{"formula": "tetragonal HoBi2O4Cl", "sg": "P4/mmm", "xc": "r2SCAN with spin–orbit coupling", "intrinsic S at T = 900 K (DOS scattering model) [uV/K]": -958}
{"formula": "hexagonal WMoSe4", "sg": "P-6m2", "xc": "r2SCAN+rVV10", "thermal pressure coefficient along the a axis at 300 K [MPa/K]": 1.7, "temperature derivative of thermal pressure in the b direction at 300 K [MPa/K]": 1.7, "thermal pressure coefficient along the c axis at 300 K [MPa/K]": 0.58}
{"formula": "cubic Ag3CrO4F", "sg": "P-43m", "case": "hole transport", "xc": "r2SCAN with spin–orbit coupling", "remark": "The undoped crystal's own electrons and holes change the coefficient by 10 μV/K or more up to 10¹⁸ per cm³ at 900 K, and the second set's often at heavier doping and lower temperature too. Those values hang on the gap, and on giving electrons and holes the same relaxation time. r2SCAN usually makes a gap too narrow. HSE06 gives these bands a gap of 2.45 eV", "Seebeck coefficient α for a doping density of 1e+18/cm³ at 900 K [uV/K]": 764, "Seebeck coefficient α for a doping density of 1e+19/cm³ at 900 K [uV/K]": 582, "Seebeck coefficient α for a doping density of 1e+20/cm³ at 900 K [uV/K]": 384, "Seebeck coefficient α for a doping density of 1e+21/cm³ at 900 K [uV/K]": 193}
{"formula": "orthorhombic aluminum thiophosphate", "sg": "P222", "case": "hole transport", "xc": "r2SCAN with spin–orbit coupling", "Seebeck coefficient α for a doping density of 1e+18/cm³ at 600 K [uV/K]": 664, "Seebeck coefficient α for a doping density of 1e+19/cm³ at 600 K [uV/K]": 466, "Seebeck coefficient α for a doping density of 1e+20/cm³ at 600 K [uV/K]": 272, "Seebeck coefficient α for a doping density of 1e+21/cm³ at 600 K [uV/K]": 103}